First-principles data

Within r²SCAN, an O atom (bonded to 1 In and 2 Ga; 2.51 Å from the defect) at an O vacancy holding one H (charge +1; as H on metal; the missing O was bonded to 1 In, 2 Ga and 1 Zn; nearest metals Ga at 1.7 Å, In at 2.5 Å, Ga at 2.6 Å, Zn at 2.7 Å and Ga at 3.4 Å) in a-InGaZnO4 (low density, 5.53 g/cc) (remark: not checked against measurements; a learned potential made the glass; without the cell's charged background, about 0.2 eV higher per unit of positive charge; with the core hole its sign may differ) is found to have an O 1s XPS binding energy shift (initial-state approximation) referenced to the mean of all O sites in the defect-free film of 0.14 eV and an O 1s binding energy shift in the initial-state approximation, relative to the same atom without the defect of -0.11 eV.